Computed values

an N vacancy near the interface of SiO2 on Si3N4, 5.0 Å into the amorphous Si3N4 from interface 2, at a site bonded to 3 Si | TASK (remark: one site in one model; shallow levels aren't counted) | equilibrium trap charge state with E_F at E_v of a-Si3N4 1 e | most stable charge state when E_F lies at the CBM of a-Si3N4 -3 e